Computed values

Task: estimate the r2SCAN+rVV10 result for the (1 0 0) facet of GaGeNb [Fdd2, no. 43].
Answer: work function φ 3.87 eV